Crystal	Case	Functional	Remark	Lattice thermal conductivity at room temperature with defect scattering from force-constant changes only (defect mass neglected) [W/(m K)]
3C-SiC	F interstitial (F(i)), charge state -1, free-carrier scattering neglected, defect concentration 1 × 10²⁰ cm⁻³	r²SCAN + T-matrix and Boltzmann transport	this method missed its lab check on dopants that give free carriers; the defect's scattering is probably a little low; may not be converged in the phonon mesh	364